Relaxed structures from a DFT study of C on As's site at the B core of the 30° Shockley partial in BAs (F-43m)

They can include metastable forms and reference structures, such as a clean host or a free molecule. Learned potentials proposed many of the starting structures, and made any amorphous part.

The defect in the dipole's cell (As287B288C, net moment 1 μB), relaxed in r2SCAN:
576
Lattice="18.0959 -16.6167 0.8433 17.1672 16.6167 -0.6945 0 0 13.5337" pbc="T T T"
As 10.551 7.959 -0.264
B 12.528 8.639 -0.168
B 24.259 8.633 -0.206
B 14.582 3.106 -0.054
As 14.529 5.178 -0.111
As 20.403 5.173 -0.087
B 16.486 5.864 -0.089
B 22.341 5.87 -0.131
As 16.466 7.936 -0.103
As 22.32 7.932 -0.144
B 18.421 8.622 -0.098
As 12.542 10.723 -0.149
As 18.425 10.694 -0.076
B 14.52 11.398 -0.086
B 20.377 11.38 -0.095
As 18.518 2.41 -0.013
B 20.454 3.105 -0.036
As 14.564 13.474 -0.02
As 20.401 13.452 -0.04
B 16.54 14.166 0.007
As 16.673 -0.352 0.093
B 12.802 0.334 0.08
B 18.606 0.339 0.077
B 22.652 -2.404 0.231
As 10.908 -0.385 0.154
B 10.941 -2.47 0.258
B 24.662 0.29 0.261
As 24.711 -5.838 0.383
B 9.052 -5.302 0.403
As 9.053 -3.282 0.398
As 26.658 -2.947 0.434
As 7.091 -5.939 0.502
B 26.664 -5.084 0.489
B 5.174 -2.474 0.609
B 28.695 -2.395 0.746
As 5.224 -0.372 0.743
B 3.339 0.352 0.828
As 34.755 -0.357 0.975
B 32.831 0.352 1.018
As 3.544 2.436 1.007
As 28.767 -0.326 1.062
B 5.55 3.115 1.083
As 5.594 5.195 1.157
B 29.089 3.146 1.281
As 29.121 5.212 1.317
B 7.58 5.861 1.321
B 25.255 5.903 1.45
B 9.563 8.675 1.39
As 9.649 2.367 1.5
As 27.144 2.467 1.457
As 11.565 5.175 1.497
As 23.325 5.187 1.547
As 13.516 7.947 1.54
As 25.242 7.954 1.457
B 26.866 0.42 1.638
B 11.61 3.094 1.566
B 23.374 3.127 1.591
As 17.474 5.172 1.613
B 13.531 5.868 1.559
B 19.421 5.861 1.603
As 19.398 7.929 1.59
B 15.483 8.63 1.584
B 21.345 8.616 1.56
As 15.493 10.705 1.607
As 21.342 10.679 1.577
B 17.457 11.391 1.625
As 8.093 -0.562 1.748
B 21.552 0.339 1.741
As 15.58 2.412 1.665
As 21.449 2.413 1.653
B 17.526 3.102 1.664
As 17.494 13.466 1.686
B 19.453 14.16 1.677
B 17.744 -13.473 1.845
As 13.753 -0.36 1.806
As 19.616 -0.351 1.771
C 25.437 -0.294 1.777
B 9.905 0.315 1.811
B 15.685 0.341 1.774
As 15.782 -14.174 1.853
As 17.795 -11.4 1.907
B 19.761 -10.706 1.925
B 15.862 -7.949 1.946
As 15.85 -5.879 1.935
B 17.798 -5.185 1.924
As 17.757 -3.114 1.876
B 13.841 -2.432 1.888
B 19.702 -2.421 1.874
B 25.577 -1.998 1.929
B 13.902 -10.712 1.956
As 13.913 -8.644 1.976
As 19.784 -8.627 1.95
B 21.753 -7.931 1.993
As 21.756 -5.842 1.976
B 11.946 -5.211 1.992
B 23.729 -5.121 2.035
As 11.915 -3.143 1.952
As 23.698 -3.016 1.954
As 25.694 -8.653 2.14
B 10.023 -7.982 2.08
As 10.016 -5.932 2.087
B 8.069 -2.569 2.08
As 27.669 -5.836 2.208
B 6.118 -5.256 2.216
As 6.129 -3.203 2.252
B 29.657 -5.188 2.373
As 29.69 -3.11 2.442
B 6.345 0.318 2.412
B 31.689 -2.439 2.519
As 2.377 -0.361 2.501
B 0.457 0.35 2.547
As 31.827 -0.349 2.678
B 29.911 0.372 2.736
As 6.554 2.388 2.768
As 30.05 2.453 2.924
B 28.167 5.913 3.034
B 24.57 0.273 3.126
B 8.578 3.032 3.095
B 26.214 3.236 3.136
As 8.578 5.143 3.058
As 26.218 5.259 3.131
As 10.551 7.96 3.117
As 24.359 2.395 3.247
B 10.554 5.859 3.152
B 22.349 5.866 3.248
As 22.324 7.93 3.239
B 12.527 8.641 3.216
B 24.267 8.624 3.174
As 12.539 10.727 3.236
As 12.623 2.403 3.308
B 14.577 3.103 3.331
B 20.461 3.102 3.338
As 14.527 5.176 3.272
As 20.408 5.171 3.293
B 16.484 5.863 3.294
As 16.465 7.936 3.279
B 18.422 8.623 3.284
As 18.428 10.695 3.305
B 14.516 11.402 3.299
B 20.383 11.383 3.287
As 20.415 13.456 3.339
As 22.578 -0.34 3.421
B 18.626 0.34 3.449
As 18.524 2.41 3.366
As 14.556 13.479 3.366
B 16.531 14.167 3.392
As 18.697 -14.176 3.523
B 20.675 -13.475 3.549
As 16.69 -0.352 3.471
B 12.745 0.334 3.484
B 14.83 -13.47 3.571
As 14.871 -11.4 3.627
As 20.732 -11.4 3.617
B 16.824 -10.708 3.608
As 16.841 -8.636 3.633
B 18.796 -7.944 3.637
As 18.788 -5.872 3.624
B 14.87 -5.19 3.627
B 20.744 -5.178 3.646
As 14.83 -3.121 3.582
As 20.705 -3.107 3.59
B 10.927 -2.458 3.645
B 16.766 -2.423 3.555
B 22.651 -2.402 3.605
As 10.812 -0.392 3.558
B 22.71 -10.717 3.679
As 11.003 -8.657 3.744
As 22.736 -8.63 3.7
B 12.943 -7.954 3.68
As 12.932 -5.891 3.671
B 24.709 -7.937 3.795
As 24.719 -5.833 3.759
B 9.028 -5.239 3.792
B 26.684 -5.094 3.841
As 9.015 -3.172 3.79
As 26.691 -2.962 3.769
As 7.089 -5.935 3.884
B 5.204 -2.479 3.989
B 28.716 -2.394 4.136
As 5.338 -0.391 4.1
B 3.409 0.343 4.18
As 34.725 -0.355 4.367
As 28.936 -0.325 4.405
B 32.791 0.354 4.413
As 3.556 2.43 4.381
B 27.169 0.558 4.54
B 5.556 3.108 4.455
As 5.598 5.192 4.535
B 29.125 3.192 4.657
As 29.14 5.239 4.7
B 7.582 5.86 4.701
As 27.197 2.541 4.783
B 9.563 8.676 4.772
As 9.623 2.358 4.89
As 11.559 5.169 4.881
As 23.332 5.167 4.924
B 13.528 5.863 4.943
B 25.255 5.9 4.853
As 13.516 7.943 4.922
As 25.241 7.952 4.851
B 21.344 8.614 4.942
As 15.585 2.412 5.044
As 21.446 2.411 5.036
B 11.597 3.085 4.951
B 17.529 3.102 5.044
B 23.378 3.086 4.959
As 17.475 5.172 4.994
B 19.422 5.859 4.983
As 19.398 7.927 4.971
B 15.483 8.627 4.965
As 15.495 10.703 4.987
As 21.339 10.676 4.962
B 17.459 11.391 5.006
As 25.465 -0.328 5.066
B 15.696 0.341 5.143
B 21.573 0.345 5.115
As 17.499 13.465 5.063
B 19.46 14.16 5.054
As 15.772 -14.174 5.241
B 17.737 -13.474 5.231
As 13.771 -0.36 5.17
As 19.626 -0.351 5.151
B 9.799 0.302 5.249
As 17.791 -11.401 5.291
B 13.914 -10.697 5.339
B 19.756 -10.709 5.308
As 19.778 -8.634 5.334
B 15.866 -7.943 5.33
As 15.853 -5.875 5.319
B 17.8 -5.183 5.308
As 11.919 -3.144 5.327
As 17.757 -3.112 5.26
As 23.684 -3.084 5.345
B 13.845 -2.432 5.266
B 19.703 -2.421 5.257
As 13.92 -8.635 5.36
B 21.745 -7.944 5.377
As 10.018 -5.936 5.449
As 21.743 -5.865 5.358
B 11.948 -5.212 5.369
B 23.708 -5.164 5.418
B 25.66 -2.366 5.41
As 25.695 -8.652 5.521
B 10.024 -7.986 5.451
B 8.043 -2.563 5.547
As 27.67 -5.832 5.588
B 6.113 -5.262 5.602
As 6.115 -3.212 5.65
B 29.656 -5.181 5.762
As 29.691 -3.097 5.841
B 31.688 -2.433 5.915
As 8.034 -0.558 5.911
As 2.405 -0.361 5.857
B 6.231 0.336 5.851
B 0.483 0.351 5.905
As 31.801 -0.342 6.103
B 29.857 0.388 6.191
As 6.528 2.399 6.162
As 30.032 2.467 6.322
As 8.573 5.145 6.444
B 28.17 5.912 6.423
B 8.567 3.037 6.482
B 26.248 3.15 6.548
As 26.232 5.217 6.526
B 10.552 5.858 6.535
As 10.552 7.958 6.499
B 22.347 5.857 6.626
As 22.323 7.924 6.618
B 12.529 8.638 6.597
B 24.26 8.631 6.555
As 12.545 10.721 6.616
As 12.632 2.405 6.687
As 18.52 2.409 6.749
As 24.342 2.432 6.667
B 14.584 3.105 6.712
B 20.457 3.101 6.722
As 14.53 5.178 6.655
As 20.405 5.169 6.675
B 16.487 5.864 6.677
As 16.466 7.936 6.663
B 18.422 8.621 6.668
As 18.425 10.693 6.689
B 14.522 11.398 6.679
B 20.377 11.379 6.671
As 14.571 13.473 6.745
As 20.4 13.452 6.725
As 22.544 -0.341 6.84
B 12.804 0.335 6.847
B 18.62 0.339 6.831
B 24.471 0.373 6.772
B 16.545 14.166 6.772
As 18.706 -14.176 6.9
B 20.682 -13.479 6.926
B 16.764 -2.423 6.939
As 10.909 -0.385 6.921
As 16.681 -0.352 6.853
B 14.823 -13.469 6.962
As 14.87 -11.398 7.014
As 20.734 -11.404 6.996
B 16.824 -10.708 6.994
As 16.841 -8.636 7.017
B 18.796 -7.945 7.021
As 18.787 -5.872 7.008
B 14.867 -5.189 7.011
B 20.744 -5.182 7.03
As 14.827 -3.119 6.966
As 20.705 -3.109 6.972
B 10.941 -2.471 7.024
B 22.658 -2.411 6.994
B 22.711 -10.724 7.061
As 10.998 -8.649 7.131
As 22.733 -8.639 7.083
B 12.941 -7.952 7.065
As 12.927 -5.889 7.056
As 24.711 -5.852 7.148
B 24.706 -7.949 7.181
B 9.052 -5.304 7.169
B 26.684 -5.131 7.244
As 9.053 -3.282 7.164
As 26.688 -3.025 7.199
As 7.091 -5.941 7.264
B 5.174 -2.475 7.374
B 28.706 -2.375 7.537
As 5.222 -0.372 7.507
B 3.337 0.352 7.591
As 34.771 -0.356 7.733
B 32.856 0.354 7.779
As 3.542 2.436 7.773
B 5.549 3.113 7.849
As 28.848 -0.294 7.912
As 5.593 5.193 7.924
B 29.111 3.187 8.066
As 29.137 5.235 8.092
B 7.58 5.858 8.088
B 25.247 5.921 8.223
As 25.237 7.965 8.224
B 9.566 8.664 8.159
As 9.649 2.368 8.267
As 27.178 2.526 8.267
B 11.61 3.095 8.333
As 11.564 5.176 8.264
As 23.323 5.187 8.316
B 13.531 5.867 8.326
As 13.517 7.945 8.307
B 15.484 8.629 8.35
B 21.347 8.61 8.325
As 21.343 10.676 8.343
As 15.583 2.412 8.431
As 21.437 2.417 8.423
B 17.53 3.101 8.43
B 23.361 3.121 8.365
As 17.476 5.171 8.379
B 19.424 5.859 8.369
As 19.399 7.927 8.355
As 15.494 10.704 8.373
B 17.458 11.391 8.392
B 19.456 14.16 8.444
As 8.092 -0.563 8.513
As 19.607 -0.35 8.54
B 15.693 0.341 8.54
B 21.535 0.346 8.517
As 17.497 13.466 8.452
As 15.791 -14.172 8.62
B 17.748 -13.473 8.61
As 17.757 -3.113 8.643
B 19.702 -2.421 8.642
As 13.758 -0.36 8.572
As 25.395 -0.3 8.552
B 9.905 0.315 8.578
As 17.796 -11.401 8.673
B 13.913 -10.697 8.726
B 19.759 -10.711 8.691
As 13.92 -8.635 8.744
As 19.779 -8.636 8.717
B 15.866 -7.943 8.713
As 15.852 -5.876 8.702
As 21.738 -5.87 8.743
B 17.799 -5.184 8.691
As 11.916 -3.142 8.718
As 23.668 -3.093 8.738
B 13.842 -2.431 8.655
B 10.022 -7.979 8.848
B 21.743 -7.948 8.76
B 11.947 -5.209 8.759
B 23.701 -5.172 8.805
B 8.069 -2.569 8.846
B 25.623 -2.361 8.798
As 25.694 -8.658 8.908
As 10.016 -5.93 8.854
B 27.164 0.57 8.946
As 27.678 -5.855 8.978
B 6.118 -5.257 8.981
As 6.128 -3.203 9.017
B 29.664 -5.194 9.14
As 29.707 -3.114 9.21
B 6.342 0.318 9.178
B 31.71 -2.442 9.288
As 2.381 -0.361 9.268
B 0.463 0.35 9.314
As 31.904 -0.356 9.453
B 30.03 0.35 9.524
As 6.553 2.387 9.535
As 30.08 2.453 9.692
As 8.577 5.143 9.826
B 28.167 5.924 9.805
B 8.577 3.032 9.862
B 26.208 3.288 9.918
As 26.206 5.292 9.906
B 10.553 5.86 9.922
As 10.551 7.961 9.89
B 24.264 8.63 9.943
As 14.527 5.176 10.039
B 22.348 5.862 10.023
As 16.466 7.936 10.046
As 22.324 7.928 10.009
B 12.528 8.638 9.984
As 12.542 10.722 10.004
As 12.623 2.404 10.074
As 18.523 2.411 10.137
As 24.331 2.451 10.064
B 14.579 3.103 10.098
B 20.459 3.103 10.115
As 20.407 5.171 10.064
B 16.486 5.863 10.061
B 18.423 8.622 10.051
As 18.428 10.695 10.072
B 14.519 11.398 10.068
B 20.383 11.381 10.053
As 14.564 13.473 10.136
As 20.415 13.456 10.106
As 16.694 -0.351 10.243
As 22.493 -0.337 10.25
B 12.746 0.334 10.25
B 18.631 0.341 10.228
B 24.379 0.368 10.218
B 16.538 14.166 10.162
As 18.7 -14.176 10.291
B 14.847 -13.463 10.339
B 20.676 -13.476 10.316
As 14.831 -3.12 10.349
B 16.767 -2.422 10.323
As 10.812 -0.392 10.324
As 14.88 -11.395 10.396
As 20.731 -11.403 10.384
B 16.829 -10.705 10.376
B 22.709 -10.721 10.447
As 16.843 -8.634 10.401
B 12.945 -7.949 10.448
B 18.797 -7.945 10.405
As 12.933 -5.888 10.439
As 18.786 -5.873 10.393
B 14.871 -5.188 10.394
B 20.74 -5.183 10.415
As 20.699 -3.111 10.36
B 10.927 -2.458 10.412
B 22.648 -2.407 10.386
As 11.004 -8.649 10.514
As 22.732 -8.637 10.469
As 24.713 -5.851 10.531
B 24.707 -7.947 10.565
B 9.027 -5.237 10.559
B 26.689 -5.132 10.619
As 9.015 -3.17 10.557
As 26.701 -3.029 10.564
As 7.088 -5.931 10.652
B 5.204 -2.48 10.756
B 27.232 0.56 10.777
B 28.736 -2.395 10.891
As 5.338 -0.391 10.868
B 3.408 0.342 10.95
As 34.746 -0.356 11.144
As 3.556 2.43 11.15
As 28.993 -0.323 11.156
B 32.825 0.35 11.191
B 5.556 3.108 11.223
As 5.598 5.192 11.303
B 29.132 3.193 11.411
As 27.213 2.514 11.491
As 29.145 5.238 11.464
B 7.582 5.86 11.47
B 9.561 8.679 11.549
As 11.559 5.169 11.649
B 25.247 5.919 11.625
As 25.237 7.964 11.623
As 9.623 2.358 11.657
B 11.597 3.085 11.719
As 23.327 5.177 11.716
B 13.528 5.863 11.71
As 13.516 7.943 11.69
As 19.397 7.928 11.74
B 15.484 8.627 11.734
B 21.343 8.615 11.71
As 21.339 10.677 11.729
As 15.584 2.412 11.813
As 21.443 2.413 11.819
B 17.528 3.103 11.814
B 23.37 3.099 11.771
As 17.474 5.173 11.763
B 19.421 5.861 11.753
As 15.495 10.702 11.756
B 17.46 11.39 11.774
As 17.5 13.464 11.833
B 19.461 14.159 11.823
As 13.77 -0.359 11.938
As 25.555 -0.278 11.867
B 15.695 0.341 11.912
B 21.559 0.347 11.94
As 15.783 -14.175 12.01
B 17.743 -13.473 12
As 17.755 -3.112 12.028
B 13.844 -2.431 12.033
B 19.699 -2.421 12.03
As 19.619 -0.35 11.952
B 9.799 0.303 12.015
As 17.794 -11.401 12.059
B 13.916 -10.694 12.104
B 19.757 -10.708 12.077
As 13.922 -8.633 12.127
As 19.779 -8.633 12.102
B 15.867 -7.942 12.097
B 21.745 -7.942 12.144
As 15.853 -5.875 12.087
As 21.743 -5.862 12.126
B 11.948 -5.211 12.137
B 17.799 -5.182 12.077
As 11.919 -3.143 12.094
As 23.685 -3.075 12.117
B 10.023 -7.981 12.219
As 10.018 -5.933 12.218
B 23.708 -5.159 12.186
B 25.657 -2.342 12.152
As 25.694 -8.653 12.292
B 8.043 -2.563 12.315
As 27.665 -5.826 12.373
B 6.113 -5.261 12.371
As 6.115 -3.211 12.419
B 29.656 -5.188 12.528
As 29.691 -3.109 12.599
As 2.407 -0.362 12.631
B 6.231 0.335 12.619
B 31.688 -2.439 12.678
As 8.034 -0.558 12.678
B 0.485 0.35 12.684
As 31.803 -0.349 12.867
B 29.856 0.371 12.928
As 6.528 2.399 12.93
As 30.029 2.452 13.075
B 8.567 3.037 13.249
As 8.573 5.145 13.212
B 28.17 5.91 13.182
B 26.254 3.141 13.271
As 26.237 5.209 13.273
B 10.552 5.859 13.304
As 12.632 2.405 13.454
As 24.37 2.389 13.468
As 22.626 -0.344 13.641
As 18.707 -14.176 13.671
B 14.821 -13.474 13.726
B 20.683 -13.477 13.695
As 14.825 -3.12 13.733
As 20.704 -3.105 13.738
B 16.761 -2.423 13.707
As 14.868 -11.403 13.779
As 20.735 -11.402 13.765
B 16.823 -10.709 13.761
B 22.712 -10.721 13.829
As 16.841 -8.637 13.784
B 12.94 -7.953 13.831
B 18.797 -7.943 13.789
As 12.927 -5.89 13.823
As 18.79 -5.871 13.777
B 14.866 -5.189 13.778
B 20.746 -5.176 13.798
As 10.998 -8.651 13.896
As 22.735 -8.633 13.851
B 24.707 -7.94 13.949
